DFT results

crystal & space group & method & remark & result \\
\hline
Zn11Ce & #141 & r2SCAN meta-GGA & - & spectral width of the indefinite-permittivity range 0.00 eV; average interband contribution to Im(ε) in the 800–2500 nm range 49 \\
LaPtZn4 & Pmma & r2SCAN meta-GGA & - & cell volume per atom 18.9 Å3/atom \\
Pt2RhRu & #119 & r2SCAN meta-GGA & - & ωp 6.85 eV; root-mean-square Fermi velocity 4.99 ×10⁵ m/s; ρ0λ product 5.68 ×10⁻¹⁶ Ω m²; minimum plasma frequency 5.25 eV; maximum plasma frequency 7.53 eV; best-axis ρλ 4.91 ×10⁻¹⁶ Ω m² \\
Fe4ZrCaSi4 & #123 & r2SCAN + SOC & - & spin contribution to the magnetization 0.76 T \\
NaRbSO4 & #159 & r2SCAN meta-GGA & - & electron effective mass for density of states calculations 0.57 m₀; conduction-band effective DOS at room temperature 1.1e+19 cm⁻³; energy difference between the first and second conduction bands 1.26 eV; effective hole mass 11 m₀; density of states effective mass of holes 15 m₀; hole effective density of states (Nv) at room temperature 1.4e+21 cm⁻³ \\
PtTa3 & #223 & r2SCAN meta-GGA & metallic, and in good metals electrons carry most of the heat & bulk-to-shear modulus ratio 2.20; longitudinal sound velocity 4.65 km s⁻¹; transverse wave speed cT 2.47 km s⁻¹; average sound velocity 2.76 km s⁻¹; Debye temperature θD 319 K; κph,min 0.80 W m⁻¹ K⁻¹ \\
InLiSiF6 & #149 & r2SCAN meta-GGA & - & band gap Eg neglecting spin-orbit coupling (r2SCAN) 4.15 eV \\
Ga4CdBaO8 & #44 & r2SCAN meta-GGA & - & hole effective mass along [100] 1.1 m₀; b-axis hole mass mh,b 3.7 m₀; mh* (∥ c) 7.6 m₀ \\
Y3La2Ca2 & #65 & r2SCAN meta-GGA & - & cell volume per atom 36.6 Å3/atom \\
Ca2Cs3I2Cl5 & #139 & HSE06 hybrid DFT & - & calculated band gap 5.60 eV \\
Cu3AsSe4 & #215 & r2SCAN meta-GGA & - & C_abs/V of a small sphere in water (400–700 nm) 16 μm²/μm³; C_abs/V of a small sphere in water (700–1350 nm) 11 μm²/μm³ \\
CuY3S & #62 & r2SCAN meta-GGA & - & C_abs/V of a small sphere in water (400–700 nm) 26 μm²/μm³; C_abs/V of a small sphere in water (700–1350 nm) 6.7 μm²/μm³ \\
Zn3Y3Si & #44 & r2SCAN meta-GGA & - & electronic DOS at the Fermi energy 0.70 per eV per atom \\
IrYGe & #189 & r2SCAN meta-GGA & - & unscreened intraband plasma energy 4.26 eV; smallest eigenvalue of the unscreened plasma frequency tensor 1.54 eV; lowest plasmon excitation energy 15.90 eV; solar-weighted absorptance of an optically thick sample 46 %; luminous transmittance of a 10 nm thick film 38 %; spectral width of the indefinite-permittivity range 0.75 eV \\
U2CoC2H & #71 & r2SCAN meta-GGA & - & imaginary part of the dielectric constant due to interband transitions at 0.5 eV 35; imaginary part of the dielectric constant due to interband transitions at 0.75 eV 28; imaginary part of the dielectric constant due to interband transitions at 1 eV 27; imaginary part of the dielectric constant due to interband transitions at 1.25 eV 24; imaginary part of the dielectric constant due to interband transitions at 1.5 eV 21; imaginary part of the dielectric constant due to interband transitions at 2 eV 15 \\
CrH2P3O10·2H2O & P2/c & r2SCAN+U+rVV10 shifted to the HSE06 gap & - & long-wavelength index of refraction 1.58; high-frequency dielectric constant ε∞ 2.49; refractive index at 589 nm 1.59; birefringence Δn at long wavelengths 0.047; Δn at 589 nm 0.049; Abbe value 67 \\
C13H18BrNO2 & P-1 & r2SCAN+rVV10 & - & modulus of the bromine nuclear quadrupole coupling e²Qq/h 555 MHz; maximum bromine nuclear quadrupole resonance (NQR) frequency 278 MHz \\
NiZrHfP & #11 & r2SCAN meta-GGA & - & minimum nickel–phosphorus bond distance d_min 2.30 Å; minimum hafnium–nickel bond distance d_min 2.64 Å; minimum zirconium–phosphorus bond distance d_min 2.70 Å \\
PtN2Se2 & #12 & r2SCAN+rVV10 & - & K0 22 GPa \\
BiCu2Pd8 & #12 & r2SCAN meta-GGA & - & C_abs/V of a small sphere in water (400–700 nm) 17 μm²/μm³; C_abs/V of a small sphere in water (700–1350 nm) 4.0 μm²/μm³ \\
C10H18Cl3N2O5Tb & #2 & r2SCAN+rVV10 & - & conduction-band effective mass 4.80 m₀ \\
RhNiMgSb & #216 & r2SCAN meta-GGA & - & C_abs/V of a small sphere in water (400–700 nm) 16 μm²/μm³; C_abs/V of a small sphere in water (700–1350 nm) 11 μm²/μm³ \\
BiMgCa2Sb & #36 & r2SCAN+rVV10 & - & enthalpy of formation -0.98 eV atom⁻¹ \\
Ni2Ca2Ge & #43 & r2SCAN meta-GGA & - & Vzz(Ca) 3.11 ×10²¹ V/m²; η of the EFG at Ca 0.92; modulus of the calcium nuclear quadrupole coupling e²Qq/h 3.06 MHz; maximum calcium nuclear quadrupole resonance (NQR) frequency 0.597 MHz; Vzz(Ni) 3.42 ×10²¹ V/m²; η of the EFG at Ni 0.64 \\